oxygen vacancy with F added, close to the interface between Al2O3 and Ga-terminated GaAs(001), 0.1 Å into the amorphous Al2O3 from interface 1, the upper cation-terminated (001) face of GaAs against Al2O3 by HISS (remark: one site in one model; includes a wider rearrangement of the stack; not checked against measurements) -> fluorine binding energy (positive when bound, relative to the free atom) for a charge-conserving reaction at q = +1 5.42 eV, fluorine binding energy (positive when bound, relative to the free atom) for a charge-conserving reaction at q = 0 4.59 eV, binding energy with respect to free atomic fluorine for a Fermi level at the GaAs conduction-band edge (positive means favourable) 5.47 eV
Al on Ga's site with added F near the interface of amorphous HfO2 on amorphous InGaZnO4, 2.9 Å into the amorphous InGaZnO4 from interface 1 by DFT-HSE06 (remark: one site in one model; not checked against measurements) -> fluorine binding energy (positive when bound, relative to the free atom) for a charge-conserving reaction at q = +1 2.80 eV, fluorine binding energy (positive when bound, relative to the free atom) for a charge-conserving reaction at q = 0 2.03 eV, binding energy of F relative to a free F atom (positive if bound), Fermi level at the VBM of amorphous InGaZnO4 1.63 eV, binding energy of F relative to a free F atom (positive if bound), Fermi level at midgap of amorphous InGaZnO4 2.47 eV
N_O with added F near the a-HfO2/a-In2O3 interface, within non-crystalline In2O3, 0.6 Å from interface no. 1 by DFT-r2SCAN (remark: one site in one model; includes a wider rearrangement of the stack; an unsure charge correction; the defect moves or rebonds away from this site; its depth differs with its charge; not checked against measurements) -> binding energy of F relative to a free F atom (positive if bound), Fermi level at the VBM of amorphous In2O3 3.15 eV, binding energy of F relative to a free F atom (positive if bound), Fermi level at midgap of amorphous In2O3 3.71 eV, binding energy Eb referenced to an isolated F atom, positive for a bound state, for the Fermi level at the conduction band minimum of amorphous In2O3 4.27 eV
an N vacancy with added F near the interface of Si3N4 on Si(001), 0.3 Å into the amorphous Si3N4 from interface 1 by DFT-r2SCAN (remark: one site in one model; the defect moves or rebonds away from this site; includes a wider rearrangement of the stack; its depth differs with its charge; not checked against measurements) -> binding energy relative to an isolated F atom with the Fermi level at Si midgap (positive = bound) 6.86 eV, dissociation energy to release a free F atom with the Fermi level at the CBM of Si (positive if bound) 6.48 eV
C dangling bond (backed by three Si, a C adatom over a second-layer C) with added F near the interface of SiO2 on the polar faces of 4H-SiC (model 2), 0.4 Å inside the amorphous SiO2 layer from interface 1, which it forms with the Si face ((0001)) of 4H-SiC by DFT-r2SCAN (remark: one site in one model; the site was built around H, so may be tight; a lower structure may be missing; not checked against measurements) -> fluorine binding energy (positive when bound, relative to the free atom) for a charge-conserving reaction at q = 0 4.80 eV, binding energy with respect to free atomic fluorine (positive when bound) for EF at the valence band edge of 4H-SiC 2.75 eV, binding energy with respect to free atomic fluorine for a mid-gap Fermi level in 4H-SiC (positive means favourable) 4.05 eV, binding energy with respect to free atomic fluorine for a Fermi level at the 4H-SiC conduction-band edge (positive means favourable) 4.80 eV